compound & space group & system & theory & remark & result \\
\hline
C$_{8}$H$_{6}$Se$_{2}$ & P2$_{1}$/c, no. 14 & - & rVV10 & - & Voigt–Reuss–Hill shear modulus 4.15 GPa; Hill Young's modulus E$_{H}$ 11.28 GPa; Poisson's ratio (Voigt–Reuss–Hill average) 0.358 \\
Ba3Sr5Ti8O24 & P4/mmm & -1.5% biaxial strain in the (110) plane & DFT (r2SCAN) & - & relative change in the (110) interplanar spacing 0.925 % \\
TiC & P-6m2 & on the lattice of MoC & SCAN & doubtful & Fermi velocity averaged over the Fermi surface 2.904 10⁵ m/s \\
Fe3 Ni12 Pd1 & P4/mmm, no. 123 & - & DFT (r2SCAN) & - & electronic DOS in a window of about ±0.4 eV centered on the Fermi energy 0.740 states/eV per atom; degree of spin polarisation around E$_{F}$ -61.51 %; maximum atom-resolved spin moment 3.133 μ_B \\
Cu6V2S4TeSe3 & Cm & +0.5% biaxial strain in the (001) plane & DFT (PBEsol) & - & calculated smallest direct gap 0.871 eV \\
Co4 In2 La1 Y2 & C2/m, no. 12 & - & SevenNet-l3i5 (machine-learned potential) & - & E$_{f}$ -0.3 eV/atom \\
Mg4ZnCdSe6 & C2 & - & hybrid DFT (HSE06) & - & calculated bandgap energy 1.4 eV \\
Ga1 Mg1 Pt1 & P$\bar{6}$m2, no. 187 & - & SCAN+rVV10 & - & power reflection coefficient at 589 nm 50.53 %; index of refraction at 589 nm 3.116; extinction coefficient κ (λ = 589 nm) 2.873; index of refraction at 193 nm 1.226; extinction coefficient κ (λ = 193 nm) 1.822 \\